DFT results

amorphous-phase InGaZnO$_{4}$, O atom (bonded to 2 In and 2 Zn at 1.92 to 2.17 Å), defect-free quenched configuration #4
functional: r2SCAN with semicore states
remark: such values missed their lab check; a learned potential made the glass
quadrupole coupling C_Q of ¹⁷O: 0.84 MHz